{"formula": "monoclinic LaTcO4Cl", "sg": "C2/m, no. 12", "xc": "DFT-r2SCAN", "La 5d electron count per atom (filled states)": 1.1, "La 5d-band center vs. VBM (occupied states) [eV]": -4.43, "La 4f electron count per atom (filled states)": 0.2, "La 4f-band center vs. VBM (occupied states) [eV]": -3.46, "Tc 4d electron count per atom (filled states)": 4.4, "Tc 4d-band center vs. VBM (occupied states) [eV]": -6.11}
{"formula": "monoclinic Cs2Co3F8", "sg": "C2/m, no. 12", "xc": "r2SCAN+U", "Cs 5p electron count per atom (filled states)": 6.0, "Cs 5p-band center vs. VBM (occupied states) [eV]": -6.99, "Co 3d electron count per atom (filled states)": 7.1, "Co 3d-band center vs. VBM (occupied states) [eV]": -2.40, "F 2p electron count per atom (filled states)": 5.8, "F 2p-band center vs. VBM (occupied states) [eV]": -3.89}
{"formula": "Sc4Ni2RuGa", "sg": "R-3m", "xc": "DFT-r2SCAN", "Ga 4s electron count per atom (filled states)": 1.3, "centroid of the occupied Ga 4s PDOS (EF = 0) [eV]": -6.68, "Ga 4p electron count per atom (filled states)": 2.8, "centroid of the occupied Ga 4p PDOS (EF = 0) [eV]": -2.33}
{"formula": "olivine-type NaErGeO4", "xc": "DFT-r2SCAN", "O 2p electron count per atom (filled states)": 5.0, "O 2p-band center vs. VBM (occupied states) [eV]": -1.65}
{"formula": "MnNiAs", "sg": "P-62m", "xc": "DFT-r2SCAN", "Mn 3d electron count per atom (filled states)": 5.6, "centroid of the occupied Mn 3d PDOS (EF = 0) [eV]": -3.16, "Ni 3d electron count per atom (filled states)": 8.9, "centroid of the occupied Ni 3d PDOS (EF = 0) [eV]": -2.15, "As 4s electron count per atom (filled states)": 1.7, "centroid of the occupied As 4s PDOS (EF = 0) [eV]": -12.51}
{"formula": "Y6Ge2AsTe3", "sg": "C2/m", "xc": "r2SCAN+rVV10", "Y 4d electron count per atom (filled states)": 2.0, "Ge 4s electron count per atom (filled states)": 1.4, "centroid of the occupied Ge 4s PDOS (EF = 0) [eV]": -8.26, "Ge 4p electron count per atom (filled states)": 3.3, "centroid of the occupied Ge 4p PDOS (EF = 0) [eV]": -1.80, "As 4s electron count per atom (filled states)": 1.5}
{"formula": "monoclinic CuAu8In2", "sg": "C2/m, no. 12", "xc": "DFT-r2SCAN", "In 5p electron count per atom (filled states)": 2.5, "centroid of the occupied In 5p PDOS (EF = 0) [eV]": -4.19}
{"formula": "Cs3CeY2Se6", "sg": "C2/m", "xc": "r2SCAN+rVV10", "Se 4p electron count per atom (filled states)": 4.9, "Se 4p-band center vs. VBM (occupied states) [eV]": -2.75}
{"formula": "cubic Fe2TaGe", "sg": "Fm-3m, no. 225", "xc": "DFT-r2SCAN", "Ge 4p electron count per atom (filled states)": 3.1, "centroid of the occupied Ge 4p PDOS (EF = 0) [eV]": -4.85}
{"formula": "monoclinic Y8IrAg2", "sg": "C2/m, no. 12", "xc": "DFT-r2SCAN", "Y 4d electron count per atom (filled states)": 2.1, "centroid of the occupied Y 4d PDOS (EF = 0) [eV]": -1.40, "Ir 5d electron count per atom (filled states)": 8.0, "centroid of the occupied Ir 5d PDOS (EF = 0) [eV]": -2.80, "Ag 4d electron count per atom (filled states)": 9.7, "centroid of the occupied Ag 4d PDOS (EF = 0) [eV]": -5.23}
{"formula": "rhombohedral CaY2Rh9", "sg": "R-3m, no. 166", "xc": "DFT-r2SCAN", "Y 4d electron count per atom (filled states)": 2.0, "centroid of the occupied Y 4d PDOS (EF = 0) [eV]": -2.32, "Rh 4d electron count per atom (filled states)": 8.3, "centroid of the occupied Rh 4d PDOS (EF = 0) [eV]": -2.54}
{"formula": "orthorhombic SrV2O(PO4)2", "sg": "Pnma, no. 62", "xc": "r2SCAN+U", "V 3d electron count per atom (filled states)": 3.1, "V 3d-band center vs. VBM (occupied states) [eV]": -2.58, "P 3p electron count per atom (filled states)": 1.0, "P 3p-band center vs. VBM (occupied states) [eV]": -7.26, "O 2p electron count per atom (filled states)": 5.1, "O 2p-band center vs. VBM (occupied states) [eV]": -4.90}